When a free-standing (001) film of 6 cation layers cut from polar orthorhombic (Pca21) Hf0.5Zr0.5O2 (polar axis c, Hf and Zr in alternate planes, at +3% biaxial strain, bare, faces named by its polarization as cut) is calculated with HSE06 on r2SCAN+rVV10 geometries (remark: not checked against measurements; the film left that phase as it relaxed, and what it became depends on the search; the k-mesh can miss a band edge), the IE (positive polar face) is 8.31 eV, the ionization potential (IP) of the negative polar face is 8.31 eV, the electron affinity (EA) on the face with positive polarisation charge is 3.31 eV, the EA of the negatively polarized surface is 3.31 eV and the computed band gap Eg (counting any surface states) is 5.00 eV.

We ran HSE06 on r2SCAN+rVV10 geometries on a vacuum-separated HfO2 (001) slab containing 2 cation planes and constructed from the non-centrosymmetric orthorhombic structure (space group Pca2_1) (P ∥ c, OH⁻(ads) on the P+ face and H⁺(ads) on the P− face, 1 of each per 26 Å² cell) (remark: not checked against measurements; sensitive to the arrangement of H; the k-mesh can miss a band edge) and found that its IE (positive polar face) is 7.44 eV, its ionization potential (IP) of the negative polar face is 7.14 eV, its electron affinity (EA) on the face with positive polarisation charge is 2.38 eV, its EA of the negatively polarized surface is 2.08 eV and its computed band gap Eg (counting any surface states) is 5.06 eV.

We ran one-shot HSE06 on r2SCAN+rVV10 orbitals and geometries on a free-standing (001) film of 8 cation layers cut from monoclinic (P21/c) ZrO2 (with 2 × (O replaced by 2 F) on each face per 27 Å² cell) (remark: this method missed its lab check; the k-mesh can miss a band edge) and found that its ionization energy from the bulk VBM averaged over both surfaces is 10.07 eV.

When an unsupported (11-20) nanosheet of 14 cation layers taken from the wurtzite polymorph of ZnO (P6_3mc) (adsorbate-free) is calculated with one-shot HSE06 on r2SCAN+rVV10 orbitals and geometries (remark: this method missed its lab check; the k-mesh can miss a band edge), the ionization energy from the bulk VBM averaged over both surfaces is 7.31 eV.